Relaxed structures from a DFT study of the Pd vacancy on Si-terminated MnP-type PdSi(011)

They can include metastable forms and reference structures, such as a clean host or a free molecule. Learned potentials proposed many of the starting structures, and made any amorphous part.

A slab (Pd95Si112), relaxed in r2SCAN with the first 80 atoms held:
207
Lattice="11.1664 -14.0693 0 11.1664 14.0693 0 0 0 24" pbc="T T F"
Si 12.149 -9.402 6.5
Si 7.393 -5.885 6.5
Si 12.976 -5.885 6.5
Si 6.565 -2.368 6.5
Si 12.149 -2.368 6.5
Si 17.732 -2.368 6.5
Si 1.809 1.149 6.5
Si 7.393 1.149 6.5
Si 12.976 1.15 6.5
Si 18.559 1.15 6.5
Si 6.566 4.667 6.5
Si 12.149 4.667 6.5
Si 17.732 4.667 6.5
Si 7.393 8.184 6.5
Si 12.976 8.184 6.5
Si 12.149 11.701 6.5
Si 9.357 -11.302 7.569
Si 10.184 -7.784 7.569
Si 15.767 -7.784 7.569
Si 3.774 -4.267 7.569
Si 9.357 -4.267 7.569
Si 14.94 -4.267 7.569
Si 4.601 -0.75 7.569
Si 10.184 -0.75 7.569
Si 15.767 -0.75 7.569
Si 21.351 -0.75 7.569
Si 3.774 2.768 7.569
Si 9.357 2.768 7.569
Si 14.94 2.768 7.569
Si 10.184 6.285 7.569
Si 15.767 6.285 7.569
Si 9.357 9.802 7.569
Pd 11.183 -12.709 8.361
Pd 8.358 -9.191 8.361
Pd 13.942 -9.191 8.361
Pd 5.6 -5.674 8.361
Pd 11.183 -5.674 8.361
Pd 16.766 -5.674 8.361
Pd 2.775 -2.157 8.361
Pd 8.358 -2.157 8.361
Pd 13.942 -2.157 8.361
Pd 19.525 -2.157 8.361
Pd 5.6 1.361 8.361
Pd 11.183 1.361 8.361
Pd 16.766 1.361 8.361
Pd 8.358 4.878 8.361
Pd 13.941 4.878 8.361
Pd 11.183 8.395 8.361
Pd 11.15 -9.821 8.715
Pd 8.391 -6.303 8.715
Pd 13.975 -6.303 8.715
Pd 5.567 -2.786 8.715
Pd 11.15 -2.786 8.715
Pd 16.733 -2.786 8.715
Pd 2.808 0.731 8.715
Pd 8.391 0.731 8.715
Pd 13.974 0.731 8.715
Pd 19.558 0.731 8.715
Pd 5.567 4.248 8.715
Pd 11.15 4.248 8.715
Pd 16.733 4.248 8.715
Pd 8.391 7.766 8.715
Pd 13.974 7.766 8.715
Pd 11.15 11.283 8.715
Si 12.976 -11.228 9.507
Si 6.566 -7.71 9.507
Si 12.149 -7.71 9.507
Si 7.393 -4.193 9.507
Si 12.976 -4.193 9.507
Si 18.559 -4.193 9.507
Si 0.982 -0.676 9.507
Si 6.565 -0.676 9.507
Si 12.149 -0.676 9.507
Si 17.732 -0.676 9.507
Si 7.393 2.841 9.507
Si 12.976 2.841 9.507
Si 18.559 2.841 9.507
Si 6.566 6.359 9.507
Si 12.149 6.359 9.507
Si 12.976 9.876 9.507
Si 9.36 -9.736 10.584
Si 10.183 -6.223 10.579
Si 15.759 -6.217 10.582
Si 3.771 -2.681 10.591
Si 9.368 -2.697 10.575
Si 14.935 -2.697 10.579
Si 4.601 0.831 10.581
Si 10.187 0.833 10.576
Si 15.759 0.824 10.579
Si 21.356 0.827 10.577
Si 3.773 4.34 10.583
Si 14.94 4.344 10.587
Si 9.366 4.359 10.587
Si 10.197 7.868 10.602
Si 15.757 7.876 10.597
Si 9.375 11.362 10.588
Pd 2.757 -0.56 11.335
Pd 19.498 -0.611 11.302
Pd 11.193 -11.158 11.39
Pd 8.344 -7.64 11.376
Pd 13.919 -7.64 11.374
Pd 5.622 -4.103 11.376
Pd 11.202 -4.125 11.363
Pd 16.772 -4.119 11.358
Pd 8.361 -0.592 11.357
Pd 13.921 -0.601 11.371
Pd 5.608 2.919 11.384
Pd 11.193 2.925 11.376
Pd 16.778 2.911 11.38
Pd 8.348 6.449 11.391
Pd 13.927 6.443 11.385
Pd 11.198 9.959 11.374
Pd 11.13 -8.269 11.707
Pd 8.418 -4.754 11.684
Pd 13.985 -4.749 11.7
Pd 5.566 -1.223 11.668
Pd 11.137 -1.227 11.695
Pd 16.697 -1.225 11.7
Pd 2.817 2.299 11.697
Pd 8.406 2.301 11.695
Pd 13.986 2.292 11.7
Pd 19.573 2.275 11.702
Pd 5.546 5.809 11.697
Pd 11.134 5.823 11.716
Pd 16.719 5.801 11.692
Pd 8.416 9.346 11.719
Pd 13.999 9.367 11.746
Pd 11.137 12.834 11.689
Si 7.411 -2.625 12.444
Si 12.96 -9.671 12.488
Si 12.157 -6.155 12.482
Si 6.566 -6.139 12.465
Si 12.956 -2.639 12.473
Si 18.512 -2.635 12.477
Si 0.989 0.87 12.488
Si 6.586 0.875 12.456
Si 12.155 0.887 12.478
Si 17.744 0.876 12.476
Si 7.376 4.407 12.48
Si 12.956 4.398 12.482
Si 18.55 4.396 12.476
Si 6.569 7.927 12.473
Si 12.179 7.953 12.512
Si 13.043 11.526 12.518
Si 20.455 -1.179 13.538
Si 10.178 -4.751 13.649
Si 10.175 -11.835 13.692
Si 9.371 -8.278 13.669
Si 14.942 -8.269 13.663
Si 4.53 -4.697 13.676
Si 15.752 -4.739 13.656
Si 3.756 -1.335 13.719
Si 9.368 -1.221 13.651
Si 14.934 -1.219 13.657
Si 4.58 2.269 13.667
Si 10.165 2.299 13.664
Si 15.737 2.308 13.663
Si 9.349 5.82 13.685
Si 14.979 5.772 13.654
Si 10.143 9.354 13.705
Pd 5.686 -2.651 14.211
Pd 2.752 0.822 14.24
Pd 13.954 7.826 14.198
Pd 12.336 10.085 14.24
Pd 11.231 -9.712 14.3
Pd 8.312 -6.162 14.27
Pd 13.886 -6.161 14.291
Pd 11.227 -2.641 14.287
Pd 16.798 -2.633 14.305
Pd 8.3 0.876 14.273
Pd 13.876 0.888 14.292
Pd 19.458 0.881 14.33
Pd 5.636 4.384 14.285
Pd 11.22 4.401 14.31
Pd 16.83 4.387 14.288
Pd 8.271 7.937 14.29
Pd 8.373 -10.395 14.536
Pd 13.949 -10.404 14.548
Pd 5.607 -6.869 14.523
Pd 11.168 -6.882 14.541
Pd 16.736 -6.859 14.532
Pd 8.382 -3.339 14.515
Pd 13.946 -3.345 14.536
Pd 5.586 0.146 14.497
Pd 11.163 0.172 14.538
Pd 16.716 0.191 14.532
Pd 8.351 3.688 14.545
Pd 11.107 7.236 14.475
Pd 11.194 14.014 14.515
Pd 19.524 -3.313 14.576
Pd 13.935 3.702 14.561
Si 12.147 -11.934 15.21
Si 1.829 -1.744 15.182
Si 12.96 5.89 15.235
Si 10.633 11.585 15.217
Si 7.435 -8.263 15.332
Si 13.004 -8.282 15.322
Si 12.107 -4.75 15.324
Si 6.499 -4.727 15.261
Si 7.428 -1.225 15.336
Si 13 -1.224 15.329
Si 18.549 -1.197 15.313
Si 6.509 2.264 15.329
Si 12.098 2.294 15.338
Si 17.676 2.305 15.349
Si 7.411 5.815 15.323
Si 17.665 -4.74 15.377

A slab (Pd95Si112), relaxed in r2SCAN with the first 80 atoms held:
207
Lattice="11.1664 -14.0693 0 11.1664 14.0693 0 0 0 24" pbc="T T F"
Si 12.149 -9.402 6.5
Si 7.393 -5.885 6.5
Si 12.976 -5.885 6.5
Si 6.565 -2.368 6.5
Si 12.149 -2.368 6.5
Si 17.732 -2.368 6.5
Si 1.809 1.149 6.5
Si 7.393 1.149 6.5
Si 12.976 1.15 6.5
Si 18.559 1.15 6.5
Si 6.566 4.667 6.5
Si 12.149 4.667 6.5
Si 17.732 4.667 6.5
Si 7.393 8.184 6.5
Si 12.976 8.184 6.5
Si 12.149 11.701 6.5
Si 9.357 -11.302 7.569
Si 10.184 -7.784 7.569
Si 15.767 -7.784 7.569
Si 3.774 -4.267 7.569
Si 9.357 -4.267 7.569
Si 14.94 -4.267 7.569
Si 4.601 -0.75 7.569
Si 10.184 -0.75 7.569
Si 15.767 -0.75 7.569
Si 21.351 -0.75 7.569
Si 3.774 2.768 7.569
Si 9.357 2.768 7.569
Si 14.94 2.768 7.569
Si 10.184 6.285 7.569
Si 15.767 6.285 7.569
Si 9.357 9.802 7.569
Pd 11.183 -12.709 8.361
Pd 8.358 -9.191 8.361
Pd 13.942 -9.191 8.361
Pd 5.6 -5.674 8.361
Pd 11.183 -5.674 8.361
Pd 16.766 -5.674 8.361
Pd 2.775 -2.157 8.361
Pd 8.358 -2.157 8.361
Pd 13.942 -2.157 8.361
Pd 19.525 -2.157 8.361
Pd 5.6 1.361 8.361
Pd 11.183 1.361 8.361
Pd 16.766 1.361 8.361
Pd 8.358 4.878 8.361
Pd 13.941 4.878 8.361
Pd 11.183 8.395 8.361
Pd 11.15 -9.821 8.715
Pd 8.391 -6.303 8.715
Pd 13.975 -6.303 8.715
Pd 5.567 -2.786 8.715
Pd 11.15 -2.786 8.715
Pd 16.733 -2.786 8.715
Pd 2.808 0.731 8.715
Pd 8.391 0.731 8.715
Pd 13.974 0.731 8.715
Pd 19.558 0.731 8.715
Pd 5.567 4.248 8.715
Pd 11.15 4.248 8.715
Pd 16.733 4.248 8.715
Pd 8.391 7.766 8.715
Pd 13.974 7.766 8.715
Pd 11.15 11.283 8.715
Si 12.976 -11.228 9.507
Si 6.566 -7.71 9.507
Si 12.149 -7.71 9.507
Si 7.393 -4.193 9.507
Si 12.976 -4.193 9.507
Si 18.559 -4.193 9.507
Si 0.982 -0.676 9.507
Si 6.565 -0.676 9.507
Si 12.149 -0.676 9.507
Si 17.732 -0.676 9.507
Si 7.393 2.841 9.507
Si 12.976 2.841 9.507
Si 18.559 2.841 9.507
Si 6.566 6.359 9.507
Si 12.149 6.359 9.507
Si 12.976 9.876 9.507
Si 9.364 -9.736 10.577
Si 10.189 -6.211 10.58
Si 15.76 -6.212 10.581
Si 3.759 -2.694 10.604
Si 9.359 -2.69 10.584
Si 14.93 -2.687 10.579
Si 4.611 0.823 10.586
Si 10.177 0.833 10.579
Si 15.757 0.832 10.581
Si 21.341 0.836 10.576
Si 3.782 4.346 10.581
Si 14.945 4.331 10.58
Si 9.37 4.365 10.588
Si 15.766 7.843 10.574
Si 10.208 7.883 10.621
Si 9.364 11.383 10.609
Pd 5.632 -4.124 11.313
Pd 2.765 -0.581 11.343
Pd 11.203 -11.143 11.373
Pd 8.357 -7.642 11.355
Pd 13.927 -7.636 11.373
Pd 11.199 -4.112 11.372
Pd 16.765 -4.11 11.357
Pd 8.341 -0.592 11.371
Pd 13.914 -0.59 11.373
Pd 19.489 -0.587 11.377
Pd 5.616 2.923 11.38
Pd 11.194 2.927 11.373
Pd 16.779 2.918 11.385
Pd 8.355 6.45 11.394
Pd 13.931 6.423 11.362
Pd 11.196 9.979 11.42
Pd 11.136 -8.26 11.705
Pd 8.42 -4.745 11.699
Pd 13.981 -4.74 11.698
Pd 5.544 -1.24 11.711
Pd 11.13 -1.217 11.695
Pd 16.69 -1.219 11.688
Pd 2.83 2.296 11.688
Pd 8.409 2.307 11.701
Pd 13.987 2.299 11.709
Pd 19.575 2.293 11.7
Pd 5.554 5.817 11.699
Pd 11.14 5.83 11.728
Pd 16.725 5.806 11.702
Pd 8.406 9.331 11.693
Pd 14.035 9.306 11.686
Pd 11.11 12.87 11.692
Si 18.517 -2.625 12.444
Si 12.964 -9.67 12.486
Si 6.623 -6.169 12.466
Si 12.157 -6.149 12.477
Si 7.374 -2.636 12.47
Si 12.951 -2.625 12.475
Si 0.995 0.902 12.466
Si 6.583 0.883 12.465
Si 12.156 0.895 12.484
Si 17.742 0.883 12.479
Si 7.385 4.416 12.48
Si 12.958 4.405 12.485
Si 18.558 4.403 12.479
Si 6.57 7.937 12.479
Si 12.23 7.92 12.54
Si 12.97 11.502 12.455
Si 4.66 -4.785 13.537
Si 15.738 -4.729 13.646
Si 14.986 5.81 13.646
Si 10.187 -11.806 13.674
Si 9.377 -8.266 13.66
Si 14.943 -8.253 13.656
Si 10.167 -4.726 13.662
Si 20.594 -1.315 13.665
Si 9.355 -1.214 13.66
Si 14.927 -1.195 13.659
Si 4.592 2.298 13.666
Si 10.172 2.317 13.67
Si 15.745 2.316 13.677
Si 9.373 5.856 13.692
Si 3.724 -1.256 13.757
Si 10.107 9.464 13.774
Pd 12.394 9.93 14.121
Pd 11.24 -9.685 14.303
Pd 8.334 -6.156 14.3
Pd 13.881 -6.144 14.288
Pd 11.219 -2.623 14.289
Pd 16.767 -2.624 14.279
Pd 19.487 0.844 14.263
Pd 2.76 0.889 14.256
Pd 8.298 0.889 14.28
Pd 13.878 0.91 14.307
Pd 5.646 4.404 14.289
Pd 11.229 4.43 14.325
Pd 16.835 4.401 14.29
Pd 8.276 7.952 14.288
Pd 5.58 -2.677 14.359
Pd 14.056 7.875 14.369
Pd 11.197 -13.988 14.486
Pd 8.385 -10.395 14.535
Pd 5.647 -6.857 14.543
Pd 11.17 -6.86 14.54
Pd 16.73 -6.851 14.536
Pd 8.336 -3.338 14.531
Pd 13.938 -3.328 14.537
Pd 19.45 -3.326 14.505
Pd 5.582 0.158 14.514
Pd 11.158 0.189 14.542
Pd 16.745 0.19 14.539
Pd 8.368 3.712 14.544
Pd 11.133 7.278 14.508
Pd 13.957 -10.367 14.552
Pd 13.944 3.733 14.56
Si 1.605 -1.758 14.841
Si 12.144 -11.853 15.251
Si 7.465 -8.269 15.348
Si 13.007 -8.251 15.334
Si 12.104 -4.732 15.325
Si 3.347 -3.468 15.293
Si 7.418 -1.223 15.338
Si 12.998 -1.206 15.335
Si 18.592 -1.22 15.29
Si 6.521 2.286 15.322
Si 12.1 2.314 15.344
Si 17.717 2.288 15.321
Si 7.42 5.839 15.316
Si 12.971 5.907 15.266
Si 6.537 -4.77 15.4
Si 17.635 -4.731 15.351
